DFT results

Compound & Space group & Theory & Result & lab value \\
\hline
F7 Gd2 Rb1 & C2/m, No. 12 & PBE & density 4.79 g/cm³; energy above competing phases 3 meV/atom; cohesive energy 5.45 eV/atom & - \\
Au3 K2 Rb1 Sb2 & R-3m, No. 166 & r2SCAN+rVV10 & density 6.88 g/cm³; energy above competing phases -13 meV/atom; cohesive energy 2.98 eV/atom & - \\
As2 Ca1 K3 Na1 & P-4m2, No. 115 & r2SCAN & density 2.68 g/cm³; energy above competing phases 233 meV/atom; cohesive energy 2.14 eV/atom & - \\
Ca2Pd9Zn8 & R-3m & r2SCAN & density 8.21 g/cm³; cohesive energy 3.33 eV/atom; states at Fermi level 0.26 per eV per atom & - \\
Re1 W3 & Pm-3n, No. 223 & r2SCAN & density 19.45 g/cm³; energy above competing phases 36 meV/atom; cohesive energy 7.83 eV/atom; states at Fermi level 0.81 per eV per atom & - \\
Ba1 O6 Pd1 Se2 & C2/c, No. 15 & r2SCAN+rVV10 & density 4.93 g/cm³; energy above competing phases 15 meV/atom; cohesive energy 4.34 eV/atom & - \\
Br1 Fe2 Gd2 & P63/mmc, No. 194 & r2SCAN+rVV10 & density 7.69 g/cm³; energy above competing phases 6 meV/atom; cohesive energy 4.57 eV/atom; states at Fermi level 0.28 per eV per atom & - \\
Cu2 Gd1 Pt1 Zn2 & Imm2, No. 44 & r2SCAN+rVV10 & density 11.35 g/cm³; energy above competing phases 29 meV/atom; cohesive energy 4.18 eV/atom; states at Fermi level 0.42 per eV per atom & - \\
La1 Si4 Sr1 & I-4m2, No. 119 & r2SCAN & density 4.19 g/cm³; cohesive energy 4.64 eV/atom; states at Fermi level 0.30 per eV per atom & - \\
Ag2 Ba1 Ge1 Se4 & I222, No. 23 & r2SCAN & density 5.67 g/cm³; energy above competing phases -26 meV/atom; cohesive energy 3.57 eV/atom & density = 5.687 g/cm³ (orthorhombic, X-ray density) \\
Ag3 Hf1 Li1 Se4 & P-43m, No. 215 & r2SCAN+rVV10 & density 5.93 g/cm³; energy above competing phases 93 meV/atom; cohesive energy 3.92 eV/atom & - \\
B1 Co3 Mn3 P2 & P-62m, No. 189 & r2SCAN & density 7.15 g/cm³; energy above competing phases 48 meV/atom; cohesive energy 4.60 eV/atom; states at Fermi level 0.40 per eV per atom & - \\
As2 Au3 Cs1 K1 & P-3m1, No. 164 & r2SCAN+rVV10 & density 6.79 g/cm³; cohesive energy 3.16 eV/atom & - \\
Cl1 Cs1 F2 Hg1 & I4/mcm, No. 140 & r2SCAN & density 5.73 g/cm³; energy above competing phases 66 meV/atom; cohesive energy 2.72 eV/atom & - \\
Cl5 P1 & P-43m, No. 215 & r2SCAN+D4 & density 1.93 g/cm³; energy above competing phases 25 meV/atom & Cl5 P1 (tetragonal, P4/n): density = 2.11 g/cm³ (X-ray density, X-ray diffraction) \\
Lu2CuTiO6 & Pmc21 & r2SCAN+U & density 7.64 g/cm³ & - \\
Fe3 O4 Zn1 & P42/mmc, No. 131 & r2SCAN+U & density 5.08 g/cm³ & - \\
Li2BeC & Cmcm & r2SCAN & density 1.51 g/cm³; cohesive energy 3.62 eV/atom & - \\
Bi5 Cs7 Sb6 & R-3m, No. 166 & r2SCAN+rVV10 & density 6.28 g/cm³; cohesive energy 2.35 eV/atom; states at Fermi level 0.558 per eV per atom & - \\
TaI4Br & P4/n & r2SCAN+D4 & density 5.09 g/cm³; energy above competing phases 49 meV/atom & - \\
Be13 Sb1 & Fm-3c, No. 226 & r2SCAN+rVV10 & density 2.94 g/cm³; energy above competing phases 186 meV/atom; cohesive energy 3.62 eV/atom; states at Fermi level 0.15 per eV per atom & density = 3 g/cm³ (NaZn13 type, directly measured density) \\
NaTlFe2O6 & Pmn21 & r2SCAN+U & density 6.82 g/cm³; energy above competing phases 113 meV/atom; states at Fermi level 0.02 per eV per atom & - \\
RbV2F6 & Fm-3m & r2SCAN+U & density 3.80 g/cm³ & - \\
Ce2Ir4Si3P & P4mm & PBE & density 11.52 g/cm³; energy above competing phases 26 meV/atom; cohesive energy 6.54 eV/atom; states at Fermi level 0.82 per eV per atom & - \\